Calculated properties

W6C5 in No. 12 by GGA-PBE => atomic volume 11.0 Å³/atom
wurtzite CdSe in P63mc, (11-20) surface, 8.6 Å film by PBE0@PBE => calculated band-gap energy 3.06 eV; vs observed: bulk CdSe (hexagonal, P63mc): band gap = 1.7 eV
SnPbSi4C5Ge in No. 8 by r²SCAN => mean nearest-neighbour (NN) distance of tin for a coordination number of 4 2.229 angstrom, mean nearest-neighbour (NN) distance of lead for a coordination number of 4 2.315 angstrom
Al2GaBNP3 in No. 38, C_N, sublattice concentration 1/4 by GGA-PBEsol (remark: doubtful) => energy of substitution 2.50 eV
WMoSSe3 in P3m1, Nb substituting for W (next to 6 Se), 16.7% Nb by PBE+D3(BJ) (remark: doubtful) => total magnetic moment per cell 0.178 μB, highest spin moment of any atom 0.030 μB
InSb by r²SCAN => a-axis length 6.559 angstrom, mass density 5.569 g/cc, average nearest-neighbour interatomic distance 2.840 angstrom, mean nearest-neighbour (NN) distance of indium for a coordination number of 4 2.840 angstrom; vs observed: a = 6.47 Å (single crystal, 300 K), density = 5.789 g/cm³ (zinc blende)
Bi2Sb4Te9, V_Te^× (site 8 of 9) in a sheet, cell size N_atoms = 30 by HSE06@PBE => IP 5.09 eV
GaAl5N6(10-10) surface in No. 157, 14.1 Å thick layer by HSE06@PBE => IP 6.77 eV
SbNi2AlO6 in No. 146, V_Ni^× (site 1 of 2), pure-element reservoirs, 40-atom supercell by GGA-PBE => E_f 1.18 eV
ordered In0.75Ga0.25Te0.5Se0.5 in No. 156, V_Ga^×, cell size N_atoms = 32 by r2SCAN+D3(BJ) (remark: doubtful) => total magnetic moment per cell 1 μB
Ga2S3(11-20) surface in No. 148, 12.4 Å thick layer by GGA-PBEsol (remark: doubtful: the cells may differ in a second way, such as a distortion that only some of them made, so their differences needn't come from the stated change) => electron affinity χ 4.47 eV
Hf6ZrSnO16 in No. 38 by MACE-MPA-0 (machine-learned potential) => atomic volume 11.5 Å³/atom
PdPtGeSi(1 0 0) surface in No. 31, 7.1 Å thick layer by PW91 (remark: doubtful: it includes the strain energy of another functional's geometry) => surface energy per unit area 1.24 J/m2
Rh2Sn in Pnma, (100) surface, 5.5 Å film by GGA-PBEsol => average nearest-neighbour interatomic distance 2.603 angstrom, film thickness measured between the outermost atomic centers 4.411 angstrom, smallest interatomic separation 2.541 angstrom
AlSe in No. 12 by r2SCAN+D3(BJ) => atomic volume 26.2 Å³/atom
TaC, (110)-oriented slab, ~9 Å thick, outermost Ta replaced by Hf by GGA-PBE => density of states within about 0.2 eV of the Fermi energy 0.378 states/eV per atom